First-principles data

* SiSn (Fmmm, orthorhombic): PBEsol lattice constant a 4.131 Å, lattice constant b 9.953 Å, lattice constant c 10.99 Å, density 4.316 g/cm³, mean distance to the nearest neighbour 2.513 Å, shortest distance from Sn to its first shell of neighbours 2.615 Å
* Hf5MoC4 (P-3m1, trigonal): PBEsol lattice constant a 3.225 Å, lattice constant c 15.96 Å, density 11.97 g/cm³, mean distance to the nearest neighbour 2.201 Å, shortest distance from C to its first shell of neighbours 2.174 Å, longest distance from C to its first shell of neighbours 2.318 Å
* ZrSeTe, atomically thin sheet: PBE lattice constant a 3.889 Å, mean distance to the nearest neighbour 2.771 Å, height between the outermost atoms 3.371 Å
* WMoS4 (P-3m1, trigonal): PBE+D3(BJ) lattice constant a 3.151 Å, lattice constant c 24.20 Å, density 6.513 g/cm³, mean distance to the nearest neighbour 2.403 Å, shortest distance from S to its first shell of neighbours 2.399 Å, longest distance from S to its first shell of neighbours 2.407 Å
* AlBNP (P-6m2, hexagonal), P = 4 GPa: PBE+D3(BJ) lattice constant a 3.143 Å, lattice constant c 6.239 Å, density 2.575 g/cm³, mean distance to the nearest neighbour 1.814 Å, shortest distance from Al to its first shell of neighbours 1.814 Å, longest distance from Al to its first shell of neighbours 1.814 Å
* hexagonal close-packed osmium, P = 5 GPa: PBEsol lattice constant a 2.719 Å, lattice constant c 4.297 Å, density 22.97 g/cm³, mean distance to the nearest neighbour 2.661 Å, shortest distance from Os to its first shell of neighbours 2.661 Å, longest distance from Os to its first shell of neighbours 2.719 Å; vs experimental value: Os (hcp, P63/mmc) at ambient pressure: a = 2.735, c = 4.319 Å (293 K), density 22.59 g/cm³
* Mn3ZnF8 (P-42m, tetragonal), -1.2% strain applied along the [001] axis: PBEsol lattice constant a 5.186 Å, lattice constant c 5.109 Å, density 4.619 g/cm³, mean distance to the nearest neighbour 2.049 Å, shortest distance from Mn to its first shell of neighbours 2.113 Å, longest distance from Mn to its first shell of neighbours 2.383 Å
* Nb2CN (P-3m1), P-3m1 order with 25% unlike pairs: PBEsol lattice constant a 3.013 Å, lattice constant c 16.29 Å, density 8.242 g/cm³, mean distance to the nearest neighbour 2.199 Å
* CrNiSe2 (P-3m1, trigonal), +1.6% strain applied along the [1-100] axis: PBEsol lattice constant a 3.633 Å, lattice constant c 5.514 Å, density 7.151 g/cm³, mean distance to the nearest neighbour 2.483 Å, shortest distance from Se to its first shell of neighbours 2.472 Å, longest distance from Se to its first shell of neighbours 2.527 Å
* Ba3CoRhO6 (C2/c): PBE+U lattice constant a 9.567 Å, lattice constant b 10.14 Å, lattice constant c 7.043 Å, β of the conventional cell 94.40 °
* Ba3ZrTi2O9 (Pmm2, orthorhombic), P = 3 GPa: r²SCAN lattice constant a 4.056 Å, lattice constant b 12.04 Å, lattice constant c 4.117 Å, density 6.133 g/cm³, mean distance to the nearest neighbour 2.119 Å, shortest distance from Ba to its first shell of neighbours 2.791 Å
* W2MoO9 (Cmmm, orthorhombic), -4.5% isotropic strain within the (001) plane: PBEsol lattice constant a 7.074 Å, lattice constant b 12.22 Å, lattice constant c 3.822 Å, density 6.107 g/cm³, mean distance to the nearest neighbour 1.859 Å, shortest distance from W to its first shell of neighbours 1.849 Å